{"formula": "SnGa₂MgO₆", "sg": "R3, rhombohedral", "case": "electrons", "xc": "r2SCAN+SOC", "maximum PF/τ at 300 K [×10¹⁰ W/(m K² s)]": 2.1, "maximum PF/τ at 600 K [×10¹⁰ W/(m K² s)]": 5.9, "maximum PF/τ at 900 K [×10¹⁰ W/(m K² s)]": 11}